First-principles data

Compound, Space group, Theory, Remark, Energy of mixing from LiHg and LiMg in the Pm-3m structure [meV/atom]
Li4Mg3Hg, Im-3m, PBEsol, doubtful: it includes the strain energy of another functional's geometry, -8.120